formula & system & functional & remark & oxygen-17 quadrupolar coupling C_Q [MHz] & asymmetry parameter of the nuclear quadrupole interaction \\
\hline
low-density non-crystalline InGaZnO$_4$ (mass density 4.75 g/cm³) & O atom (bonded to 2 Ga and 1 Zn at 1.84 to 1.95 Å), quenched structure 5, no defects & r2SCAN & such values missed their lab check; a learned potential made the glass & 5.07 & 0.42 \\